r2SCAN run on TiAl3 (I4/mmm), F migration by the interstitial mechanism, at the highest saddle for diffusion within the (001) plane, F next to 3 Al and 1 Ti finished: shortest F-Al interatomic distance = 1.84 angstrom, shortest F-Ti interatomic distance = 2.02 angstrom, d(F–nearest ideal Al site) = 1.51 angstrom, jump length of F = 1.35 angstrom
r2SCAN+rVV10 run on fluorinated wurtzite ZnO(10-10), with 11.9 F per nm², ligand transfer F* + TiCl4 → Cl* + TiFCl3, which hands Cl to a top Zn atom (originally bonded to 4 F and 1 O), 1.34 nm² cell (remark: the saddle covers only part of the step; the surface is metastable, as it has a lower form) finished: ZPVE correction to the saddle-point energy relative to isolated reactants = 0.02 eV
HSE06 ΔSCF on r2SCAN geometries run on 4H-SiC (P6₃mc, hexagonal), pair made of an O dopant on a C site and an O interstitial defect (O(C)–Oᵢ), 4H polytype, charge 0, on the C site with 4 Si at 1.89 Å, atom: Si with 1 O at 1.62 Å and 3 C at 1.85 to 1.90 Å, 1.6 Å from the defect (remark: such values missed their lab check; the frozen core may make Si's shifts 10 to 20% too large) finished: Si 2p XPS chemical shift vs. the equivalent site in the defect-free crystal = 0.47 eV, ΔEB(Si 2p) relative to the perfect-crystal Si site average = 0.45 eV
r2SCAN on HSE06 geometries run on Si, pair made of a substitutional C dopant and a substitutional Pt dopant (CSi–PtSi), charge -1, spin 1/2, about Cs symmetry, nucleus: Si with 3 Si at 2.37 Å and 1 Pt at 2.40 Å, 2.4 Å from the atom with the most spin finished: spin-up minus spin-down electron count in the atom's Voronoi cell = 0.184 electrons
harmonic free energies on RPBE//rev-vdW-DF2 run on layer of H adatoms on ScSi(010) with Sc/Si termination (c < a < b setting), supercell area of 1.16 nm² (remark: not checked against measurements; rough, and ignores reactions) finished: coverage in equilibrium with 10 Pa of H₂ at 200 °C = 0.0 per nm², coverage in equilibrium with 10 Pa of H₂ at 300 °C = 0.0 per nm², coverage in equilibrium with 10 Pa of H₂ at 400 °C = 0.0 per nm²
HSE06 on r2SCAN geometries run on amorphous InGaZnO_x (In/Ga/Zn molar ratio 1/2/1), Ga atom (bonded to 5 O; 3.77 Å from the defect) at an O vacancy (charge 0; the missing O was bonded to 1 In, 2 Ga and 1 Zn; nearest metals Ga at 1.6 Å, In at 1.7 Å, Ga at 2.5 Å, Zn at 2.6 Å and In at 3.8 Å) (remark: such values missed their lab check; a learned potential made the glass) finished: quadrupole interaction constant C_Q of the ⁷¹Ga nucleus = -14.2 MHz
HSE06 run on MoSi2-type Ti2Pd (I4/mmm), r2SCAN structure finished: ρ₀λ product along a (constant mean free path approximation) = 9.70 ×10⁻¹⁶ Ω m², ρ₀λ product along c (constant mean free path approximation) = 16.0 ×10⁻¹⁶ Ω m², ρ0λ from the directionally averaged conductivity in the constant-mean-free-path approximation = 11.2 ×10⁻¹⁶ Ω m²
scalar-relativistic r2SCAN run on isolated Ni⁰–Xe⁰ atom pair, lowest potential curve found, separated-atom asymptote set to zero (remark: not checked against measurements) finished: two-body interaction energy at 0.3 Å separation = 9212.6 eV, two-body interaction energy at 0.35 Å separation = 6191.0 eV, two-body interaction energy at 0.4 Å separation = 4348.5 eV, two-body interaction energy at 0.45 Å separation = 3090.7 eV, two-body interaction energy at 0.5 Å separation = 2202.4 eV, two-body interaction energy at 0.6 Å separation = 1196.2 eV
r2SCAN+rVV10 run on vitreous AlN, one Kr atom, transition structure at the limiting constriction of one cell, 6 Al/6 N ring, centered 1.61 Å from the closest atom of the pristine network, d_min(Kr–Al) = 2.47 Å (remark: a learned potential made the glass; bonds of the glass change; a lower path may be missing) finished: Bader charge on Kr = -0.15 e, maximum atomic displacement of the glass = 1.07 angstrom, glass strain energy = 5.65 eV
r2SCAN+rVV10 run on TiCl₄ on rutile TiO₂(110) with a chlorinated surface of 2.6 terminal and 2.6 bridging Cl per nm², associative (non-dissociative) adsorption at 0.87 nm⁻² (remark: not checked against measurements; depends on the slab's thickness) finished: ΔE_ads (negative means binding) = -0.66 eV
r2SCAN-D4//ωB97X-D3(BJ) run on gas-phase EI fragmentation pathway BCl₂Br + e⁻ → BClBr + Cl⁺ + 2e⁻ (remark: not checked against measurements) finished: thermochemical reaction threshold ΔE(0 K) = 17.94 eV
HSE06 on r2SCAN geometries run on amorphous InGaZnO_x (In/Ga/Zn molar ratio 4/2/3), Zn atom (bonded to 4 O at 1.90 to 2.09 Å), pristine, quenched model 5 (remark: such values missed their lab check; a learned potential made the glass) finished: nuclear quadrupole coupling constant C_Q of ⁶⁷Zn = -34.0 MHz